DFT results

formula & symmetry & theory & result & experiment \\
\hline
K4AgBiTe & R3m & HSE & calculated least direct gap 1.01 eV; calculated band gap with spin-orbit coupling 0.55 eV & - \\
BeN2W & #186 & HSE & calculated least direct gap 2.02 eV & - \\
α-aluminium sulfide & #169 & HSEsol & calculated least direct gap 3.94 eV; density 2.35 g/cm³; energy above competing phases 42 meV/atom & band gap = 4.1 eV, density = 2.32 g/cm³ (single crystal) \\
Na3BiSe4 & I-43m & HSE & calculated least direct gap 0.76 eV; calculated band gap with spin-orbit coupling 0.79 eV & - \\
Ca2Pd3O5 & Cmmm & HSE & calculated least direct gap 1.03 eV & - \\
Li12Mo5O24Pt & #1 & HSE & calculated least direct gap 2.81 eV; calculated band gap with spin-orbit coupling 2.71 eV; density 3.39 g/cm³; energy above competing phases 77 meV/atom & - \\
CuF48Pd8Sr7 & #1 & HSE & calculated least direct gap 3.41 eV & - \\
Cl6Li2Ti & #148 & HSE & calculated least direct gap 3.43 eV & - \\